First-principles data

When Rh2MnZr3 (Cmmm, no. 65) is calculated with DFT-r2SCAN, the net moment is 0.40 μB per atom. When Ga3Ca8 (P-1, no. 2) is calculated with DFT-r2SCAN, the net moment is 0.00 μB per atom. We ran r²SCAN+U on NpCa3O6 (R-3, no. 148) and found that its net moment is 0.00 μB per atom. When Ag2NpO4 (C2/m) is calculated with r²SCAN+U, the net moment is 0.00 μB per atom. When SrCoP (P213) is calculated with DFT-r2SCAN, the net moment is 0.00 μB per atom. We ran DFT-r2SCAN on IrCoTiZr (F-43m, no. 216) and found that its net moment is 0.44 μB per atom. We ran r²SCAN+U on Ni2Mn3VP6O24 (P1, no. 1) and found that its net moment is 0.06 μB per atom. When Ac6OsO12 (R-3) is calculated with DFT-r2SCAN, the net moment is 0.11 μB per atom. We ran r²SCAN+U on FeTe3O7Br (P21/c, no. 14) and found that its net moment is 0.00 μB per atom. When CrCs3H6 (Fm-3m, no. 225) is calculated with DFT-r2SCAN, the net moment is 0.00 μB per atom. When Ba4GeSb (C2/c, no. 15) is calculated with DFT-r2SCAN, the net moment is 0.15 μB per atom. When Mo2NbTe2Se4 (P3m1, no. 156) is calculated with r²SCAN+rVV10, the net moment is 0.09 μB per atom. When Bi4Ti4Hf (I4/m, no. 87) is calculated with DFT-r2SCAN, the net moment is 0.51 μB per atom. We ran DFT-r2SCAN on CoMnY2Ge2C (Cm, no. 8) and found that its net moment is 0.00 μB per atom. We ran r²SCAN+U on CaNiMnO9P2 (Pnma, no. 62) and found that its net moment is 0.07 μB per atom. When C4H16Cl4CuN2O2 (C2/c, no. 15) is calculated with r²SCAN+rVV10, the net moment is 0.03 μB per atom.